Simulation summary

compound & system & method & remark & result \\
\hline
fcc Rh(111) on top of C15 YRh$_2$(111) & - & r²SCAN+rVV10 & - & work of separation 4.28 J m-2; shortest interatomic distance across the interface 2.45 Å; work function of Rh minus that of YRh$_2$ 1.61 eV \\
Ru$_2$Si deposited on AlP(001) & - & r²SCAN with HSE06 band edges & this method failed a lab check: a barrier's change between two contacts on one III–V crystal; this method failed a lab check: a barrier's change between two nitrides or other such compounds on Si or Ge & electron barrier height 0.70 eV; hole barrier height 1.56 eV \\
largely disordered Cu$_3$La/HfSiO$_4$, with 7 O/nm² at the interface & - & r²SCAN with HSE06 band edges & a learned potential made the glass; doubtful & hole barrier height 4.911 eV \\
GeS on MoS2 & - & r²SCAN+rVV10 with HSE06 band edges & this method failed a lab check: barrier for holes & valence band offset ΔE$_v$ (positive if lower in GeS) -0.671 eV \\
monolayer BiI$_3$ stacked on monolayer PtSTe & - & r²SCAN+rVV10 & - & E$_{bind}$ 11.03 meV/Å^2; vdW gap width 3.848 Å; interlayer dipole step 0.008 eV \\
Im-3m Ta(110) on F-43m GaSb(110) & - & r²SCAN+rVV10 with HSE06 band edges & this method failed a lab check: a barrier's change between two metals on one substrate & electron barrier height 0.29 eV; hole barrier height 0.33 eV \\
C in place of Si at the interface of C49-TiSi2(010) on Si(001) & 1.69×10¹⁴ per cm² & r2SCAN meta-GGA & another sort of site lies lower; the contact is strongly strained; a lone dopant may differ; an idealized interface; this method failed its lab check & ΔE (Si-substitutional, 1st atomic layer of C49-TiSi$_2$, vs. main interface site) 0.00 eV; E(X_Si, bulk C49-TiSi$_2$) − E(main interface site) 0.68 eV \\
crystalline MoV on amorphous HfO2 with 2 O/nm² between them & - & r²SCAN with HSE06 band edges & a learned potential made the glass; doubtful & hole barrier height 4.084 eV \\